DFT results

Cs2Te3 (space group Cmc2_1), ε_[100] = +1%, uniaxial; DFT-r2SCAN; longest distance from Cs to its first shell of neighbours: 4.144 Å; mean transverse strain: -0.273 %
Cs2Li2RhO4 (space group Immm), (001)-plane biaxial strain: +3%; DFT-r2SCAN; longest distance from Cs to its first shell of neighbours: 3.701 Å; strain normal to the (001) plane: -1.533 %
CsKMoOF5 (space group Imm2), (010)-plane biaxial strain: +1%; DFT-HSE06; longest distance from Cs to its first shell of neighbours: 3.391 Å; strain normal to the (010) plane: -0.621 %
ordered Cs0.75Na0.25Te (space group Immm), ε_[001] = -1.6%, uniaxial; DFT-HSE06; longest distance from Cs to its first shell of neighbours: 4.437 Å; mean transverse strain: 0.530 %
Cs4Rb4ZnHgBi4 (space group C2/m), at 1.5 GPa; DFT-HSE06; longest distance from Cs to its first shell of neighbours: 4.452 Å; change in volume: -11.24 %
CsB3S5 (space group P1), ε_[100] = -3%, uniaxial; DFT-HSE06; longest distance from Cs to its first shell of neighbours: 4.551 Å; mean transverse strain: 0.907 %
CsAlTe2 (space group Immm), at 6 GPa; DFT-HSE06; longest distance from Cs to its first shell of neighbours: 3.756 Å; change in volume: -26.54 %
ordered CsCaAs0.25P0.25Sb0.5 (space group Aem2), at 1.5 GPa; DFT-r2SCAN; longest distance from Cs to its first shell of neighbours: 4.646 Å; change in volume: -6.341 %